According to DFT-r2SCAN, Ga₄SnSb₂S (space group I4̄2m) (remark: without LO-TO splitting) has an ω_max(Γ) of 242 1/cm. According to CHGNet 0.3.0 (machine-learned potential), B2 rhodium aluminide (-3% biaxial strain in the (110) plane) (remark: without LO-TO splitting) has an ω_max(Γ) of 236 1/cm. According to DFT-PBEsol, Cu2Sb-type manganese aluminum germanide (-1% uniaxial strain along [001]) (remark: without LO-TO splitting) has an ω_max(Γ) of 346 1/cm. According to DFT-r2SCAN, SnSi₃ (space group P3̄m1) (remark: without LO-TO splitting) has an ω_max(Γ) of 480 1/cm. According to DFT-HSE06, Sr₂PbSnO₆ (space group P2₁/c) (at 4 GPa) (remark: without LO-TO splitting) has an ω_max(Γ) of 726 1/cm. According to DFT-PBEsol, Al₄P₃Sb (space group R3m) (remark: without LO-TO splitting) has an ω_max(Γ) of 436 1/cm. At the DFT-PBEsol level, copper trifluoride (space group R3̄c) (-2.4% biaxial strain in the (10-10) plane) (remark: without LO-TO splitting) shows an ω_max(Γ) of 580 1/cm. At the DFT-r2SCAN level, TlAlPAs (space group Cc) (remark: without LO-TO splitting) shows an ω_max(Γ) of 433 1/cm.